Compound & Space group & Theory & Remark & Energy of mixing from Cs4Sb2O5 and Cs4Bi2O5 in the Cm structure [meV/atom] \\
\hline
Cs4BiSbO5 & Cm & MACE-MPA-0+D3(BJ) (machine-learned potential) & doubtful: the cell and its end members may not have kept one structure & -2.192 \\